Computed values

Task: estimate the r2SCAN result for Ti2TaNi2Al5 (space group P4/mbm).
Answer: mean interband ε″ (800–2500 nm) 41

Q: What does r2SCAN give for ScAu8Zn2 (space group C2/m)?
A: The mean interband ε″ (800–2500 nm) is 48.

Q: What does r2SCAN give for ThSc3Ru4 (space group R-3m)?
A: The mean interband ε″ (800–2500 nm) is 43.

Q: What does r2SCAN give for Tb2Rh3Si5 (space group C2/c)?
A: The mean interband ε″ (800–2500 nm) is 31.

Q: What does r2SCAN give for CoIr (space group Pmmn)?
A: The mean interband ε″ (800–2500 nm) is 52.

Q: What does r2SCAN give for CaScZrPt2 (space group I-4m2)?
A: The mean interband ε″ (800–2500 nm) is 26.

Task: estimate the r2SCAN result for La2Ru3Si5 (space group Ibam).
Answer: mean interband ε″ (800–2500 nm) 29

Q: What does r2SCAN give for TaV3Ga2 (space group C2/m)?
A: The mean interband ε″ (800–2500 nm) is 44.

Task: estimate the r2SCAN result for Zr3NiRh2Ga3 (space group P-62m).
Answer: mean interband ε″ (800–2500 nm) 27

Task: estimate the r2SCAN result for Y4Co3Al16 (space group P4/mmm).
Answer: mean interband ε″ (800–2500 nm) 34

Task: estimate the r²SCAN+rVV10 result for TaMo2Se6 (space group C2/m).
Answer: mean interband ε″ (800–2500 nm) 14

Task: estimate the r2SCAN result for Sc3AgAl3Si2 (space group P-62m).
Answer: mean interband ε″ (800–2500 nm) 30

Q: What does r2SCAN give for HfNbC2 (space group R-3m)?
A: The mean interband ε″ (800–2500 nm) is 15.

Q: What does r2SCAN give for Mg2Pd2Pt3 (space group C2/m)?
A: The mean interband ε″ (800–2500 nm) is 50.

Task: estimate the r2SCAN result for GdNiSn (space group Pnma).
Answer: mean interband ε″ (800–2500 nm) 22

Q: What does r2SCAN give for Ba2RhAg2 (space group C2/m)?
A: The mean interband ε″ (800–2500 nm) is 21.

Q: What does r2SCAN give for Zr2AlC (space group R-3m)?
A: The mean interband ε″ (800–2500 nm) is 23.

Q: What does r²SCAN+rVV10 give for Ba2Pd2Bi (space group C2/c)?
A: The mean interband ε″ (800–2500 nm) is 18.

Task: estimate the r2SCAN result for Mn6FeRu (space group Cmmm).
Answer: mean interband ε″ (800–2500 nm) 38

Task: estimate the r2SCAN result for ScV6Ge6 (space group P6/mmm).
Answer: mean interband ε″ (800–2500 nm) 45

Q: What does r²SCAN+rVV10 give for Sn5PSe4 (space group I4/mmm)?
A: The mean interband ε″ (800–2500 nm) is 20.

Q: What does r2SCAN give for LaRh2Bi2 (space group P21/m)?
A: The mean interband ε″ (800–2500 nm) is 34.

Q: What does r2SCAN give for Rh2Ga3 (space group I4/mmm)?
A: The mean interband ε″ (800–2500 nm) is 31.

Task: estimate the r2SCAN result for Ti6Ir5Zn (space group C2/m).
Answer: mean interband ε″ (800–2500 nm) 36